DFT results

RPBE predicts that W_3 on TiN(111) whose next N layer is fully replaced by NH (lowest total energy among the structures sampled, no cluster-surface reaction) (remark: the same calculation in r2SCAN+rVV10 missed its lab check; rests on an intact structure that is metastable against reacting with the surface; an idealized termination) has an E$_{b}$ = [n E$_{adatom}$/slab − E$_{cluster}$/slab − (n − 1) E$_{slab}$]/n of 0.71 eV, an energy to remove one atom from the cluster as an isolated adatom of 1.34 eV, an E$_{form}$ per atom (vs. bulk metal) of 3.21 eV and a cohesive energy per atom of the adsorbed cluster, including its bonding to the surface, vs. free atoms (positive = bound) of 4.45 eV.

PBEsol predicts that a 5-atom Mo cluster on graphene (lowest form found, unreacted with the surface) (remark: the same calculation in r2SCAN+rVV10 missed its lab check; the program warned about an electronic state) has an E$_{b}$ = [n E$_{adatom}$/slab − E$_{cluster}$/slab − (n − 1) E$_{slab}$]/n of 3.57 eV, an energy to remove one atom from the cluster as an isolated adatom of 4.51 eV, an E$_{form}$ per atom (vs. bulk metal) of 3.14 eV, a cohesive energy per atom of the adsorbed cluster, including its bonding to the surface, vs. free atoms (positive = bound) of 3.98 eV and an E_3 + E_2 − E$_{N}$ (adsorbed clusters, N the total number of atoms) of 4.80 eV.

r2SCAN+rVV10 gives a 3-atom Pt cluster on Ru(0001), with a full layer of H in fcc hollows (most stable structure found, including reactions with the surface) (remark: this method missed its lab check; it reacts with the surface, and a lower structure may well be missing) an E$_{b}$ = [n E$_{adatom}$/slab − E$_{cluster}$/slab − (n − 1) E$_{slab}$]/n of 0.81 eV, an E$_{form}$ per atom (vs. bulk metal) of 0.63 eV and a cohesive energy per atom of the adsorbed cluster, including its bonding to the surface, vs. free atoms (positive = bound) of 5.48 eV.

rev-vdW-DF2 predicts that Cu_2 on ML 1T-SnS$_{2}$ (lowest total energy among the structures sampled, no cluster-surface reaction) (remark: the same calculation in r2SCAN+rVV10 missed its lab check; a much lower form may have been missed; the flat form isn't level) has an E$_{b}$ = [n E$_{adatom}$/slab − E$_{cluster}$/slab − (n − 1) E$_{slab}$]/n of -0.18 eV, an energy to remove one atom from the cluster as an isolated adatom of -0.36 eV, an E$_{form}$ per atom (vs. bulk metal) of 0.84 eV and a cohesive energy per atom of the adsorbed cluster, including its bonding to the surface, vs. free atoms (positive = bound) of 2.75 eV.

RPBE predicts that Cu_5 cluster on the clean TiC(100) surface (lowest total energy among the structures sampled, no cluster-surface reaction) (remark: the same calculation in r2SCAN+rVV10 missed its lab check) has an E$_{b}$ = [n E$_{adatom}$/slab − E$_{cluster}$/slab − (n − 1) E$_{slab}$]/n of 0.64 eV, an energy to remove one atom from the cluster as an isolated adatom of 0.77 eV, an E$_{form}$ per atom (vs. bulk metal) of 0.60 eV, a cohesive energy per atom of the adsorbed cluster, including its bonding to the surface, vs. free atoms (positive = bound) of 2.44 eV and an E_3 + E_2 − E$_{N}$ (adsorbed clusters, N the total number of atoms) of 1.04 eV.

HSE06+D3(BJ)//r2SCAN+rVV10 predicts that a cluster of 6 Ta atoms on α-cristobalite SiO$_{2}$(101) with 4.9 surface F per nm² (lowest total energy among the structures sampled, no cluster-surface reaction) (remark: the same calculation in r2SCAN+rVV10 missed its lab check; rests on an intact structure that is metastable against reacting with the surface) has an E$_{b}$ = [n E$_{adatom}$/slab − E$_{cluster}$/slab − (n − 1) E$_{slab}$]/n of 4.50 eV, a cohesive energy per atom of the adsorbed cluster, including its bonding to the surface, vs. free atoms (positive = bound) of 4.89 eV and an E_4 + E_2 − E$_{N}$ (adsorbed clusters, N the total number of atoms) of 6.74 eV.

r2SCAN+rVV10 gives W5/Cu(100) (lowest total energy among the structures sampled, no cluster-surface reaction) (remark: this method missed its lab check; rests on an intact structure that is metastable against reacting with the surface) an E$_{b}$ = [n E$_{adatom}$/slab − E$_{cluster}$/slab − (n − 1) E$_{slab}$]/n of 2.41 eV, an energy to remove one atom from the cluster as an isolated adatom of 2.62 eV, an E$_{form}$ per atom (vs. bulk metal) of 2.41 eV, a cohesive energy per atom of the adsorbed cluster, including its bonding to the surface, vs. free atoms (positive = bound) of 5.94 eV and an E_3 + E_2 − E$_{N}$ (adsorbed clusters, N the total number of atoms) of 3.03 eV.

PBEsol gives an adsorbed Rh 5-mer on clean rutile-type TiO$_{2}$(110) (lowest total energy among the structures sampled, no cluster-surface reaction) (remark: the same calculation in r2SCAN+rVV10 missed its lab check; depends on the slab's thickness) an E$_{b}$ = [n E$_{adatom}$/slab − E$_{cluster}$/slab − (n − 1) E$_{slab}$]/n of 1.39 eV, an energy to remove one atom from the cluster as an isolated adatom of 2.24 eV, an E$_{form}$ per atom (vs. bulk metal) of 2.09 eV, a cohesive energy per atom of the adsorbed cluster, including its bonding to the surface, vs. free atoms (positive = bound) of 4.59 eV and an E_3 + E_2 − E$_{N}$ (adsorbed clusters, N the total number of atoms) of 2.66 eV.

r2SCAN+rVV10 gives Au_3/θ-TaN(0001)-Ta (clean surface, Ta-terminated) (lowest total energy among the structures sampled, no cluster-surface reaction) (remark: this method missed its lab check; the program warned about an electronic state; the slab's magnetism may be an artefact) an E$_{b}$ = [n E$_{adatom}$/slab − E$_{cluster}$/slab − (n − 1) E$_{slab}$]/n of -0.04 eV, an energy to remove one atom from the cluster as an isolated adatom of -0.02 eV, an E$_{form}$ per atom (vs. bulk metal) of -0.87 eV and a cohesive energy per atom of the adsorbed cluster, including its bonding to the surface, vs. free atoms (positive = bound) of 4.69 eV.

PBEsol predicts that Rh_3 cluster on the clean GaN(10$\bar{1}$0) surface (lowest total energy among the structures sampled, no cluster-surface reaction) (remark: the same calculation in r2SCAN+rVV10 missed its lab check) has an E$_{b}$ = [n E$_{adatom}$/slab − E$_{cluster}$/slab − (n − 1) E$_{slab}$]/n of 0.91 eV, an energy to remove one atom from the cluster as an isolated adatom of 1.21 eV, an E$_{form}$ per atom (vs. bulk metal) of 2.01 eV and a cohesive energy per atom of the adsorbed cluster, including its bonding to the surface, vs. free atoms (positive = bound) of 4.67 eV.

rev-vdW-DF2 predicts that a 4-atom Au cluster on bare α-Al2O3(0001) (lowest form found, unreacted with the surface) (remark: the same calculation in r2SCAN+rVV10 missed its lab check; the flat form isn't level) has an E$_{b}$ = [n E$_{adatom}$/slab − E$_{cluster}$/slab − (n − 1) E$_{slab}$]/n of 1.27 eV, an energy to remove one atom from the cluster as an isolated adatom of 1.78 eV, an E$_{form}$ per atom (vs. bulk metal) of 1.08 eV, a cohesive energy per atom of the adsorbed cluster, including its bonding to the surface, vs. free atoms (positive = bound) of 2.29 eV and an E_2 + E_2 − E$_{N}$ (adsorbed clusters, N the total number of atoms) of 0.88 eV.

rev-vdW-DF2 predicts that In_3 cluster on 1L-MoS$_{2}$ (lowest total energy among the structures sampled, no cluster-surface reaction) (remark: the same calculation in r2SCAN+rVV10 missed its lab check) has an E$_{b}$ = [n E$_{adatom}$/slab − E$_{cluster}$/slab − (n − 1) E$_{slab}$]/n of 0.25 eV, an energy to remove one atom from the cluster as an isolated adatom of 0.54 eV and a cohesive energy per atom of the adsorbed cluster, including its bonding to the surface, vs. free atoms (positive = bound) of 1.54 eV.

rev-vdW-DF2 gives a 5-atom W cluster on bare wurtzite ZnO(10-10) (lowest form found, unreacted with the surface) (remark: the same calculation in r2SCAN+rVV10 missed its lab check; a larger cell may hold a lower, longer shape; rests on an intact structure that is metastable against reacting with the surface; a cluster reacted with the surface in this method; the flat form isn't level) an E$_{b}$ = [n E$_{adatom}$/slab − E$_{cluster}$/slab − (n − 1) E$_{slab}$]/n of 3.14 eV, an energy to remove one atom from the cluster as an isolated adatom of 4.12 eV, an E$_{form}$ per atom (vs. bulk metal) of 2.61 eV, a cohesive energy per atom of the adsorbed cluster, including its bonding to the surface, vs. free atoms (positive = bound) of 6.12 eV and an E_3 + E_2 − E$_{N}$ (adsorbed clusters, N the total number of atoms) of 3.99 eV.

r2SCAN+rVV10 predicts that a 3-atom Ir cluster on chlorinated monoclinic HfO2(-111), with 2.3 terminal Cl and 6.9 bridging Cl per nm² (most stable structure found, including reactions with the surface) (remark: this method missed its lab check; an atom lies within the surface; it reacts with the surface, and a lower structure may well be missing) has an E$_{b}$ = [n E$_{adatom}$/slab − E$_{cluster}$/slab − (n − 1) E$_{slab}$]/n of 1.15 eV, an E$_{form}$ per atom (vs. bulk metal) of 2.35 eV and a cohesive energy per atom of the adsorbed cluster, including its bonding to the surface, vs. free atoms (positive = bound) of 5.23 eV.

HSE06+D3(BJ)//r2SCAN+rVV10 gives 2-atom Ag cluster on H-covered Si(100)-(2×1), each dimer atom bearing one H (lowest total energy among the structures sampled, no cluster-surface reaction) (remark: the same calculation in r2SCAN+rVV10 missed its lab check) an E$_{b}$ = [n E$_{adatom}$/slab − E$_{cluster}$/slab − (n − 1) E$_{slab}$]/n of 0.40 eV, an energy to remove one atom from the cluster as an isolated adatom of 0.80 eV and a cohesive energy per atom of the adsorbed cluster, including its bonding to the surface, vs. free atoms (positive = bound) of 1.48 eV.

PBEsol predicts that W_5 cluster on the clean MgO(100) surface (lowest total energy among the structures sampled, no cluster-surface reaction) (remark: the same calculation in r2SCAN+rVV10 missed its lab check) has an E$_{b}$ = [n E$_{adatom}$/slab − E$_{cluster}$/slab − (n − 1) E$_{slab}$]/n of 3.97 eV, an energy to remove one atom from the cluster as an isolated adatom of 5.51 eV, an E$_{form}$ per atom (vs. bulk metal) of 3.53 eV, a cohesive energy per atom of the adsorbed cluster, including its bonding to the surface, vs. free atoms (positive = bound) of 5.62 eV and an E_3 + E_2 − E$_{N}$ (adsorbed clusters, N the total number of atoms) of 6.09 eV.

r2SCAN+rVV10 predicts that Cu_5 on ML 1T-HfS$_{2}$ (lowest total energy among the structures sampled, no cluster-surface reaction) (remark: this method missed its lab check) has an E$_{b}$ = [n E$_{adatom}$/slab − E$_{cluster}$/slab − (n − 1) E$_{slab}$]/n of -0.21 eV, an energy to remove one atom from the cluster as an isolated adatom of -0.20 eV, an E$_{form}$ per atom (vs. bulk metal) of 1.42 eV, a cohesive energy per atom of the adsorbed cluster, including its bonding to the surface, vs. free atoms (positive = bound) of 2.71 eV and an E_3 + E_2 − E$_{N}$ (adsorbed clusters, N the total number of atoms) of 0.58 eV.

PBEsol gives a 3-atom Au cluster on Rh(111) (lowest form found, unreacted with the surface) (remark: the same calculation in r2SCAN+rVV10 missed its lab check) an E$_{b}$ = [n E$_{adatom}$/slab − E$_{cluster}$/slab − (n − 1) E$_{slab}$]/n of 0.19 eV, an energy to remove one atom from the cluster as an isolated adatom of 0.36 eV, an E$_{form}$ per atom (vs. bulk metal) of 0.17 eV and a cohesive energy per atom of the adsorbed cluster, including its bonding to the surface, vs. free atoms (positive = bound) of 3.56 eV.

HSE06+D3(BJ)//r2SCAN+rVV10 predicts that a 2-atom W cluster on β-Si3N4(0001) with 6.0 Si-H and 6.0 NH per nm² (most stable structure found, including reactions with the surface) (remark: the same calculation in r2SCAN+rVV10 missed its lab check; it reacts with the surface, and a lower structure may well be missing) has an E$_{b}$ = [n E$_{adatom}$/slab − E$_{cluster}$/slab − (n − 1) E$_{slab}$]/n of 2.11 eV and a cohesive energy per atom of the adsorbed cluster, including its bonding to the surface, vs. free atoms (positive = bound) of 4.13 eV.

RPBE predicts that a cluster of 5 Al atoms on adsorbate-free tetragonal W$_{2}$N(001) isostructural with β-Mo$_{2}$N (lowest total energy among the structures sampled, no cluster-surface reaction) (remark: the same calculation in r2SCAN+rVV10 missed its lab check; the surface is metastable, as it has a lower form) has an E$_{b}$ = [n E$_{adatom}$/slab − E$_{cluster}$/slab − (n − 1) E$_{slab}$]/n of 0.05 eV, an energy to remove one atom from the cluster as an isolated adatom of 0.08 eV, an E$_{form}$ per atom (vs. bulk metal) of -0.53 eV, a cohesive energy per atom of the adsorbed cluster, including its bonding to the surface, vs. free atoms (positive = bound) of 3.68 eV and an E_3 + E_2 − E$_{N}$ (adsorbed clusters, N the total number of atoms) of 0.33 eV.

RPBE gives Ru_6 cluster on the clean ZrN(100) surface (lowest total energy among the structures sampled, no cluster-surface reaction) (remark: the same calculation in r2SCAN+rVV10 missed its lab check; the program warned about an electronic state) an E$_{b}$ = [n E$_{adatom}$/slab − E$_{cluster}$/slab − (n − 1) E$_{slab}$]/n of 0.62 eV, an energy to remove one atom from the cluster as an isolated adatom of 0.42 eV, an E$_{form}$ per atom (vs. bulk metal) of 1.38 eV, a cohesive energy per atom of the adsorbed cluster, including its bonding to the surface, vs. free atoms (positive = bound) of 4.59 eV, an E_4 + E_2 − E$_{N}$ (adsorbed clusters, N the total number of atoms) of 1.44 eV and an E_3 + E_3 − E$_{N}$ (adsorbed clusters, N the total number of atoms) of 1.23 eV.

rev-vdW-DF2 predicts that W_2 on ML 1T-PtSe$_{2}$ (lowest total energy among the structures sampled, no cluster-surface reaction) (remark: the same calculation in r2SCAN+rVV10 missed its lab check; includes a reaction with the surface; rests on an intact structure that is metastable against reacting with the surface; the flat form isn't level) has an E$_{b}$ = [n E$_{adatom}$/slab − E$_{cluster}$/slab − (n − 1) E$_{slab}$]/n of -3.02 eV and an energy to remove one atom from the cluster as an isolated adatom of -6.03 eV.

r2SCAN+rVV10 gives Ru3/Ag(111) (lowest total energy among the structures sampled, no cluster-surface reaction) (remark: this method missed its lab check) an E$_{b}$ = [n E$_{adatom}$/slab − E$_{cluster}$/slab − (n − 1) E$_{slab}$]/n of 1.30 eV, an energy to remove one atom from the cluster as an isolated adatom of 2.17 eV, an E$_{form}$ per atom (vs. bulk metal) of 2.69 eV and a cohesive energy per atom of the adsorbed cluster, including its bonding to the surface, vs. free atoms (positive = bound) of 3.98 eV.

r2SCAN+rVV10 gives the clean W-terminated WC(0001) surface with an adsorbed Ru_6 cluster (lowest total energy among the structures sampled, no cluster-surface reaction) (remark: this method missed its lab check) an E$_{b}$ = [n E$_{adatom}$/slab − E$_{cluster}$/slab − (n − 1) E$_{slab}$]/n of 0.47 eV, an energy to remove one atom from the cluster as an isolated adatom of 1.09 eV, an E$_{form}$ per atom (vs. bulk metal) of 0.23 eV, a cohesive energy per atom of the adsorbed cluster, including its bonding to the surface, vs. free atoms (positive = bound) of 6.44 eV and an E_3 + E_3 − E$_{N}$ (adsorbed clusters, N the total number of atoms) of 1.44 eV.

r2SCAN+rVV10 predicts that Co_3 cluster on the clean InP(110) surface (most stable structure found, including reactions with the surface) (remark: this method missed its lab check; an atom lies within the surface; it reacts with the surface, and a lower structure may well be missing) has an E$_{b}$ = [n E$_{adatom}$/slab − E$_{cluster}$/slab − (n − 1) E$_{slab}$]/n of 0.87 eV and a cohesive energy per atom of the adsorbed cluster, including its bonding to the surface, vs. free atoms (positive = bound) of 3.82 eV.

PBEsol predicts that Pt3/W(110) (lowest total energy among the structures sampled, no cluster-surface reaction) (remark: the same calculation in r2SCAN+rVV10 missed its lab check) has an E$_{b}$ = [n E$_{adatom}$/slab − E$_{cluster}$/slab − (n − 1) E$_{slab}$]/n of 0.13 eV, an energy to remove one atom from the cluster as an isolated adatom of 0.28 eV and an E$_{form}$ per atom (vs. bulk metal) of -0.80 eV.